First-principles data

1. PdAuAgSn2 (space group P3m1, no. 156): WC calculated energy gap 0.00 eV
2. infinite-layer SrCuO2 (space group P4/mmm), at 8 GPa: HSE06 calculated energy gap 0.00 eV; vs experimental value: SrCuO2 (phase not stated) at ambient pressure: optical gap = 1.8 eV (charge-transfer gap)